| Crystal | Symmetry | Case | Method | Remark | Result |
|---|---|---|---|---|---|
| TiSi2O6 | C222 | - | GGA-PBEsol | doubtful: it includes the strain energy of another functional's geometry | formation energy per atom -2.83 eV atom⁻¹ |
| GeHfO4 | Cmmm | - | MACE-MPA-0 (machine-learned potential) | - | formation energy per atom -2.68 eV atom⁻¹ |
| Ti4CN3 | Cmmm | - | GGA-PBE | - | cell parameter a 6.039 Å; unit-cell parameter b 8.547 Å; lattice constant c 3.017 Å; ρ_calc 5.236 g/cm³; nearest-neighbor distance averaged over all atoms 2.125 Å; d_min(N–first shell) 2.134 Å |
| D022 VPt3 | I4/mmm | -2% uniaxial strain along [110] | GGA-PBEsol | - | average strain perpendicular to the loading direction 0.568 % |
| MoNb5N6 | P-6m2 | - | WC | - | electronic density of states near the Fermi level (within about 0.4 eV) 0.301 states/eV per atom |
| MoTaN2 | P63/mmc | - | r²SCAN | - | electronic density of states near the Fermi level (within about 0.2 eV) 0.321 states/eV per atom |
| CdZn5O6 | Cm | - | GGA-PBE | - | formation energy per atom -1.51 eV atom⁻¹ |
| In3Ga4P7 | R3m | -1.5% equibiaxial strain in (0001) | PET-OMat-S (machine-learned potential) | - | volume 22.7 Å³ per atom |